First-principles data

With r2SCAN, we obtain for Zr2MoRu3Si3 in Amm2 (uniaxial [100] strain of +2%, laterally clamped) a DOS near EF (about ±0.2 eV) of 0.553 states/eV per atom, a strain energy of 4.924 meV per atom and a tension-positive uniaxial stress of 5.223 GPa.